Calculated properties

According to r2SCAN+rVV10, an S atom (bonded to H and C, and to 2 Co of the surface) of intact adsorbed MeSH on bare Co(0001) surface (coverage 1.19 × 10¹⁴ cm⁻²) (remark: at best metastable, as a reacted form is lower) has a S–H bond length of 1.36 Å, a S–C bond length of 1.82 Å, a S(adsorbate)-Co(surface) bond distance of 2.20 Å and a z − z(top heavy atom of the adsorbate-free surface) of 1.9 Å. At the r2SCAN+rVV10 level, an S atom (bonded to H and C, and to Ir of the surface) of intact adsorbed BuSH on bare Ir(111) surface (coverage 0.98 × 10¹⁴ cm⁻²) shows a S–H bond length of 1.35 Å, a S–C bond length of 1.84 Å, a S(adsorbate)-Ir(surface) bond distance of 2.31 Å and a z − z(top heavy atom of the adsorbate-free surface) of 2.4 Å. At the r2SCAN+rVV10 level, an S atom (bonded to H and C, and to 2 Ru of the surface) of intact adsorbed HexSH on bare Ru(0001) surface (coverage 0.99 × 10¹⁴ cm⁻²) (remark: at best metastable, as a reacted form is lower) shows a S–H bond length of 1.36 Å, a S–C bond length of 1.85 Å, a shortest adsorbate–surface S–Ru distance of 2.30 Å, a maximum S–Ru bond distance to the substrate of 2.34 Å and a z − z(top heavy atom of the adsorbate-free surface) of 1.9 Å. According to r2SCAN+rVV10, an S atom (bonded to H and C, and to Co of the surface) of intact adsorbed EtSH on adsorbate-free CoSi2(111) cut to expose an intact Si-Co-Si sandwich layer (coverage 0.91 × 10¹⁴ cm⁻²) has a S–H bond length of 1.36 Å, a S–C bond length of 1.84 Å, a S(adsorbate)-Co(surface) bond distance of 2.23 Å and a z − z(top heavy atom of the adsorbate-free surface) of 1.9 Å. According to r2SCAN+rVV10, an S atom (bonded to H and C, and to Hf of the surface) of intact adsorbed EtSH on surface-fluorinated (-111)-oriented monoclinic HfO2 (fluorine areal density 18.3 nm⁻²) (coverage 0.76 × 10¹⁴ cm⁻²) (remark: the surface is metastable, as it has a lower form; a bond of the surface opens) has a S–H bond length of 1.34 Å, a S–C bond length of 1.83 Å, a S(adsorbate)-Hf(surface) bond distance of 2.91 Å and a z − z(top heavy atom of the adsorbate-free surface) of 0.7 Å. At the r2SCAN+rVV10 level, an S atom (bonded to H and C, and to Si of the surface) of intact adsorbed PhSH on dried amorphous SiO2, with strained, exposed Si and 1.4 free OH per nm² (coverage 0.69 per nm²) (remark: one small patch, and a learned potential made the glass; the surface is metastable, as it has a lower form) shows a S–H bond length of 1.35 Å, a S–C bond length of 1.79 Å, a S(adsorbate)-Si(surface) bond distance of 2.35 Å and a z − z(top heavy atom of the adsorbate-free surface) of 0.6 Å. According to r2SCAN+rVV10, an S atom (bonded to H and C, and to Ti of the surface) of intact adsorbed MeSH on pristine (001) facet of C54-type TiSi2 (coverage 0.64 × 10¹⁴ cm⁻²) (remark: the thin slab distorts; the surface is metastable, as it has a lower form) has a S–H bond length of 1.35 Å, a S–C bond length of 1.82 Å, a S(adsorbate)-Ti(surface) bond distance of 2.57 Å and a z − z(top heavy atom of the adsorbate-free surface) of 2.6 Å. According to r2SCAN+rVV10, an S atom (in SH; bonded to H, and to Si of the surface) of reacted H2S (split into SH (on Si) and H (on Ge)) on bare Si0.5Ge0.5(100), with buckled dimers (p(2×2)) (coverage 0.82 per nm²) (remark: one random arrangement of the alloy; other products may be lower) has a S–H bond length of 1.35 Å, a S(adsorbate)-Si(surface) bond distance of 2.15 Å and a z − z(top heavy atom of the adsorbate-free surface) of 1.5 Å.